DFT results

r²SCAN+rVV10 predicts that 3R-NbSe2 (space group R3m) has a magnetization M of 0.30 μB per atom.

DFT (r2SCAN) predicts that LiFeAs (space group P4/nmm) has a magnetization M of 0.00 μB per atom.